[PBEsol] monoclinic Si3Ge4 (C2/m) (remark: doubtful): electron effective mass = 0.26 electron masses
[PBEsol] rhombohedral Ir4As4TeS3 (R3): transverse speed of sound in a polycrystal = 3.208 km/s, elastic Debye temperature = 411.9 K
[PBEsol] Ge3Si4C3 (R3m), on the lattice of Sn3Si4C3 (remark: doubtful): density of states within about 0.2 eV of the Fermi level = 0.149 states/eV per atom
[r2SCAN+rVV10] TlCrF6 (R-3): calculated band gap = 1.6 eV
[MACE-MPA-0 (machine-learned potential)] BaPbGe2O6 (Fm-3m), on the lattice of SrPbGe2O6: longitudinal speed of sound in a polycrystal = 6.454 km/s, transverse speed of sound in a polycrystal = 3.645 km/s, elastic Debye temperature = 530.6 K
[WC] magnesium dichloride, 2D sheet, biaxially strained in plane by +0.5% (remark: without LO-TO splitting): highest zone-center phonon = 404 cm⁻¹
[HSE06] V2CTe (P63/mmc): elastic constant C33 = 229.2 GPa, elastic constant C44 = 30.35 GPa, Poisson's ratio (Hill average) = 0.390, longitudinal speed of sound in a polycrystal = 5.363 km/s, transverse speed of sound in a polycrystal = 2.274 km/s, elastic Debye temperature = 320.8 K
[HSE06] Pt2Te2Se3S5 (P1): calculated smallest direct gap = 0.868 eV
[vdW-DF-C09] monoclinic Cd4Mg3ZnS2Te6 (Cm), strained +3% in shear between [010] and [100]: electron effective mass = 0.12 electron masses
[MS0] tetragonal Ba2InBiO6 (P4/mmm), P4/mmm atomic arrangement with 33% mixed pairs: volume = 16 Å³ per atom
[MEAM (force field)] rock-salt NbC (Fm-3m), +1.6% biaxial strain in the (110) plane: energy relative to the unstrained cell = 11.16 meV/atom, mean in-plane stress, positive in tension = 9.223 GPa
[PBEsol] tetragonal NbMn2Fe (P4/mmm) (remark: without LO-TO splitting): highest zone-center phonon = 266 cm⁻¹
[r2SCAN] orthorhombic Pd3Ni4 (Imm2), in the ferromagnetic phase: magnetic moment = 0.6 μB per atom
[LDA] monoclinic In4Se5S3 (Cm), Cm atomic arrangement with 52% mixed pairs (remark: doubtful: it includes the strain energy of another functional's geometry): energy relative to the Cm order with 44% unlike pairs = -3.342 meV/atom
[optB88-vdW] tetragonal LaPt2Pb2 (P4/nmm): density of states within about 0.2 eV of the Fermi level = 0.614 states/eV per atom
[r2SCAN] orthorhombic Ge3Si3C2 (Pmm2), -3.6% strain along the [001] axis, no transverse cell relaxation: median energy of the optical transitions = 4.682 eV, energy relative to the unstrained cell = 14.38 meV/atom, uniaxial stress, positive in tension = -8.055 GPa
[PET-OMat-S (machine-learned potential)] HfTi2N3 (C2/m): bulk modulus = 255 GPa
[SevenNet-0 (machine-learned potential)] pyrite-type lead(IV) oxide, +3% strain along the [111] axis, no transverse cell relaxation: energy relative to the unstrained cell = 6.749 meV/atom, uniaxial stress, positive in tension = 5.139 GPa
[PBEsol] Cs6RbKAg4P4 (Cm): density = 4.759 g/cm³, mean distance to the nearest neighbour = 2.997 Å, lattice constant a = 13.06 Å, lattice constant b = 12.28 Å, lattice constant c = 7.879 Å, β of the conventional cell = 125.3 °
[r2SCAN] rhombohedral Ba6Ni5Se15 (R32): density of states within about 0.4 eV of the Fermi level = 0.583 states/eV per atom
[r2SCAN] tetragonal Os4Pd5 (I4/mmm): elastic constant C33 = 421.1 GPa, elastic constant C44 = 148.7 GPa, Poisson's ratio (Hill average) = 0.301, longitudinal speed of sound in a polycrystal = 5.063 km/s, transverse speed of sound in a polycrystal = 2.701 km/s, elastic Debye temperature = 368.1 K
[MS-PBEl] orthorhombic Pb2Hg3S4Se (Imm2) (remark: doubtful): electron effective mass = 0.43 electron masses
[r2SCAN] orthorhombic NbRu4Al3 (Cmmm): formation energy = -0.8 eV per atom
[PBEsol] orthorhombic FeCo3Ni4 (Immm), at the lattice parameters of FePt3Ni4: density of states within about 0.2 eV of the Fermi level = 1.358 states/eV per atom, spin polarisation near the Fermi level = -76.16 %, largest spin moment on one atom = 2.798 μB
[r2SCAN-L] Y2TiN3 (Cmmm): volume = 13 Å³ per atom
[PBEsol] tetragonal Rb2LiAuH6 (I4/mmm), -0.5% uniaxial strain parallel to [100] (remark: doubtful: two programs disagree under PBEsol): electron effective mass = 0.68 electron masses
[MACE-MPA-0 (machine-learned potential)] tetragonal AgCu2PO4 (I-42m): formation energy = -1.2 eV per atom
[r2SCAN] hexagonal Lu2TeS (P63/mmc): transverse speed of sound in a polycrystal = 2.285 km/s, elastic Debye temperature = 266.7 K
[LDA] Pt5Al6 (Immm): calculated band gap = 0.0 eV
[LDA] rhombohedral ZnSc2O (R-3m) (remark: without LO-TO splitting): highest zone-center phonon = 451 cm⁻¹
[HSE06] tetragonal ErCoC (P42/mmc): density of states within about 0.2 eV of the Fermi level = 0.208 states/eV per atom, spin polarisation near the Fermi level = 24.88 %, largest spin moment on one atom = 2.971 μB
[PET-OMat-S (machine-learned potential)] cubic Ta3Ni (Pm-3n) (remark: without LO-TO splitting): highest zone-center phonon = 259 cm⁻¹